According to r2SCAN on HSE06 geometries, Tc(In) in bixbyite In2O3 (charge +2, spin 1, on the In site with 6 O at a mean 2.19 Å, about C2 symmetry, nucleus: In with 6 O at 2.10 to 2.32 Å, 3.87 Å from the atom with the most spin, mean of 2 alike) (remark: the isotropic part lacks core polarization) has an isotropic ¹¹⁵In hyperfine coupling a of 13.1 MHz and an axial ¹¹⁵In hyperfine coupling b (A∥ = a + 2b) of 0.44 MHz.